Computed values

formation of RuH(dmbd)F(CO)2 by gas-phase oxidative addition of HF to Ru(dmbd)(CO)2, dmbd: 2,3-dimethylbutadiene by ωB97X-D3(BJ) → Hirshfeld charge at the Ru center of the product 0.32 e
addition channel of the gas-phase RuOF4 + H2S reaction leading to Ru(OH)(SH)F4 by ωB97X-D3(BJ) (remark: spin-contaminated) → Hirshfeld charge at the Ru center of the product 0.84 e
gas-phase oxidative addition of N2H4 to RuH2(PF3)3 to form RuH2(NH2)2(PF3)3 by ωB97X-D3(BJ) (remark: a species has a lower, rearranged form; a species is a high-lying quintet, not what would really form) → Hirshfeld charge at the Ru center of the product 0.07 e